DFT results

compound & case & theory & remark & log10(net TOF / s⁻¹) at 150 °C, without competing reactions & log10(net TOF / s⁻¹) at 250 °C, without competing reactions & log10(net TOF / s⁻¹) at 350 °C, without competing reactions & log10(net TOF / s⁻¹) at 450 °C, without competing reactions \\
\hline
amorphous SiO2 with 4.1 OH per nm² & reaction O-H* + HBpin → O-B(pin)* + H2 (HBpin = pinacolborane), 1.45 nm² cell, gas at 10 Pa & transition-state theory on ωB97M-V//r2SCAN+rVV10 & r2SCAN+rVV10 missed its lab check on sticking probabilities; one patch of a glass that a learned potential made; the slab has a lower form & -6.9 & -5.9 & -5.3 & -4.8 \\